Computed values

PBEsol gives the (100) surface plane of BaGa4 intermetallic [I4/mmm, #139] (9.1 Å slab) a surface formation energy of 0.81 J/m2.
PET-OMat-S (machine-learned potential) gives the (0001) surface plane of NiSn3 intermetallic [P63/m, #176] (4.0 Å slab) a surface formation energy of 0.46 J/m2.
vdW-DF-cx predicts that the (110) surface plane of ordered Hf0.5Ti0.5Se2 [Imma, #74] (10.3 Å slab) (remark: doubtful: it includes the strain energy of another functional's geometry) has a surface formation energy of 0.63 J/m2.
CHGNet 0.3.0 (machine-learned potential) predicts that the (010) surface plane of Ti2TaRu3 intermetallic [Cmmm, #65] (13.0 Å slab) has a surface formation energy of 0.89 J/m2.
r2SCAN+rVV10 predicts that the (11-20) surface of La2Ni3Ge [P-6m2] (6.1 Å film) has a surface formation energy of 1.60 J/m2.
PBEsol predicts that the (11-20) surface plane of rubidium potassium arsenide Rb2KAs [P63/mmc, #194] (14.6 Å slab) has a surface formation energy of 0.26 J/m2.
r2SCAN+D3(BJ) gives the (100) surface of YCuBi2 [P4/nmm] (9.0 Å film) a surface formation energy of 0.90 J/m2.
HSE06 predicts that the (010) surface plane of rubidium strontium tantalum oxide RbSr2TaO5 [Immm, #71] (9.4 Å slab) has a surface formation energy of 1.07 J/m2.
HSE06 gives the (100) surface plane of iron aluminum silicide Fe8Al2Si [C2/m, #12] (10.0 Å slab) (remark: doubtful: it includes the strain energy of another functional's geometry) a surface formation energy of 1.46 J/m2.
r2SCAN predicts that the (010) surface plane of hafnium tungsten titanium oxide Hf2WTiO8 [Cmm2, #35] (10.1 Å slab) (remark: doubtful) has a surface formation energy of 0.89 J/m2.
MS1 gives the (010) surface plane of calcium scandium bismuth oxide Ca2ScBiO6 [P21/c, #14] (11.5 Å slab) (remark: doubtful: it includes the strain energy of another functional's geometry) a surface formation energy of 1.24 J/m2.
PET-OMat-S (machine-learned potential) gives the (100) surface plane of strontium nickel germanide SrNiGe3 [I4mm, #107] (8.7 Å slab) a surface formation energy of 0.70 J/m2.
HSE06 gives the (001) surface plane of scandium tantalum carbide Sc2Ta3C4 [C2/m, #12] (13.7 Å slab) (remark: doubtful: it includes the strain energy of another functional's geometry) a surface formation energy of 1.76 J/m2.
PBEsol gives the (010) surface of CsO3 [P21/c] (9.0 Å film) (remark: doubtful: the cells may differ in a second way, such as a distortion that only some of them made, so their differences needn't come from the stated change) a surface formation energy of 0.10 J/m2.
LDA predicts that the (110) surface plane of NiPS [Pca21, #29] (7.7 Å slab) (remark: doubtful: it includes the strain energy of another functional's geometry) has a surface formation energy of 1.20 J/m2.
PBEsol gives the (11-20) surface plane of Pd3Au2In2Sn intermetallic [R3m, #160] (11.1 Å slab) (remark: doubtful: the cells may differ in a second way, such as a distortion that only some of them made, so their differences needn't come from the stated change) a surface formation energy of 0.85 J/m2.